With DFT-r2SCAN, we obtain for the MoSb/a-HfO$_2$ interface (remark: a learned potential made the glass; this method failed a lab check: effective work function on HfO₂) an eWF of 4.748 eV.

Calculations on Rh3Hf on amorphous ZrO2 with DFT-r2SCAN (remark: a learned potential made the glass; this method failed a lab check: effective work function on HfO₂) yield an eWF of 4.404 eV.

Calculations on the largely disordered NiTa/a-Al$_2$O$_3$ interface with DFT-r2SCAN (remark: a learned potential made the glass; this method failed its lab check) yield an eWF of 3.729 eV.

Calculations on the CdCr/a-Al$_2$O$_3$ interface with DFT-r2SCAN (remark: a learned potential made the glass; this method failed a lab check: effective work function on HfO₂) yield an eWF of 3.930 eV.